At the PET-MAD-S 1.6 (machine-learned potential) level, tetragonal ordered Mg0.2Hg0.4Zn0.4Se (I-4m2, #119) shows a wavenumber of the lowest-lying optical phonon at the Brillouin zone centre (negative if imaginary) of 16.38 cm⁻¹.

At the r²SCAN level, Ge3Pb3C2 (Pmm2) shows a calculated density of 8.314 g/cm³, a mean NN distance of 2.368 Å, an a-axis lattice constant of 3.284 Å, a lattice parameter b of 3.434 Å, a lattice parameter c of 15.29 Å and a mean first-shell distance ⟨R⟩ for the Pb site of 2.945 Å.

According to r²SCAN, rhombohedral BaLa2SnO6 (R3, #146) (remark: without LO-TO splitting) has a maximum zone-center phonon frequency (no LO-TO splitting) of 568 cm⁻¹.

According to PET-OMat-S (machine-learned potential), trigonal ordered Rb0.5K1.5NaAs (P3m1, #156) has a bulk elastic modulus of 14 GPa.

At the LDA level, hexagonal CdZnSn (P63mc, #186) shows a formation energy of 0.13 eV/atom.

At the GFN1-xTB (tight binding) level, TiPt2S2Se4 (P3m1) (at 1 GPa) (remark: doubtful: it relaxed to a cell whose proportions differ from the given one's by over 8%; without LO-TO splitting) shows a maximum zone-center phonon frequency (no LO-TO splitting) of 273 cm⁻¹.

At the HSE12s+SOC level, InGaSb2 (Pmm2) shows an atomic volume of 25.5 Å^3/atom.

At the SOGGA level, rhombohedral ordered Mg0.2Zn0.8S0.8Se0.2 (R3m, #160) ((0001) plane strained biaxially by +1%) shows an atomic volume of 20.6 Å^3/atom.

At the HSE level, monoclinic ordered Mg0.25Cd0.25Hg0.5Se (Pm, #6) (lattice fixed to that of MgCdHg2S4) shows a mean NN distance of 2.517 Å and a mean Se-site bond distance (CN = 4) of 2.563 Å.

According to GGA-PBEsol, orthorhombic As2S2Se (Pnnm, #58) has a GH of 31.60 GPa, a Hill Young's modulus EH of 69.70 GPa, a highest Gamma-point phonon wavenumber of the calculated cell of 269.7 cm⁻¹, a Poisson's ratio (Hill) of 0.103, a speed of sound (longitudinal, polycrystalline) of 4.008 km s⁻¹ and a transverse wave speed cT in a polycrystalline solid of 2.666 km s⁻¹.

At the r²SCAN level, hexagonal ScAl2B6 (P6/mmm, #191) shows a room-temperature resistivity of 11.6 μΩ·cm.

According to r2SCAN+SOC, monoclinic ordered WGe0.5Si1.5 (Cm, #8) has an atomic volume of 13.8 Å^3/atom.

At the rVV10 level, 2H-NbS2 (P63/mmc, #194) (+2.4% biaxial (0001) strain at constant perpendicular cell length) shows a DOS near EF (about ±0.2 eV) of 1.062 states/eV per atom, a strain energy per atom of 16.10 meV/atom and a half-trace of the in-plane stress tensor (compression negative) of 5.050 GPa.

At the r2SCAN50 level, PbHg3Te4 (P-43m) shows a calculated band gap of 2.10 eV.

According to GGA-PBEsol, tetragonal Zr4TiAg (P4/mmm, #123) has an atomic volume of 20.3 Å^3/atom.

According to r2SCAN+rVV10, VSn2S2Se4 (P3m1) (on the lattice of TaSn2S2Se4) (remark: without LO-TO splitting) has a maximum zone-center phonon frequency (no LO-TO splitting) of 337 cm⁻¹.

At the evGW0@r2SCAN level, rhombohedral Al4C3 (R-3m, #166) (uniaxial strain ∥ [11-20]: +1%) shows a calculated band gap of 2.02 eV. Measurements on unstrained Al4C3 (R-3m) find a band gap of 3.0 eV (approximate value).

At the r2SCAN+D3(BJ) level, cubic SrCl2 ([110] axis strained by -2.4%, remaining dimensions unchanged) shows a wavenumber of the lowest-lying optical phonon at the Brillouin zone centre (negative if imaginary) of 149.0 cm⁻¹.

At the GGA-PBEsol level, tetragonal ZrTiCoPd (P4mm, #99) (remark: doubtful: it relaxed to a cell whose proportions differ from the given one's by over 8%) shows an atomic volume of 15.2 Å^3/atom.

According to r2SCAN+SOC, tetragonal PbSe2 (P42/mnm, #136) has a calculated band gap of 0.00 eV.

According to SevenNet-0 (machine-learned potential), orthorhombic ordered Sn0.5Ge0.25Si0.25 (Pmm2, #25) (uniaxial strain ∥ [010]: -0.75%) (remark: doubtful: it relaxed to a cell whose proportions differ from the given one's by over 8%) has a strain energy per atom of 0.209 meV/atom and a uniaxial tensile stress (negative in compression) of -0.314 GPa.

At the HSE03+SOC level, cubic ScPdCdZn (F-43m, #216) shows a DOS near EF (about ±0.2 eV) of 0.498 states/eV per atom and a Fermi-surface average of vF of 6.323 10⁵ m/s.

According to SevenNet-l3i5 (machine-learned potential), monoclinic Ta2NbC2N (Cm, #8) has an atomic volume of 11.5 Å^3/atom.

According to HSE, orthorhombic HfPdCuIn (Imm2, #44) has a DOS near EF (about ±0.4 eV) of 0.296 states/eV per atom.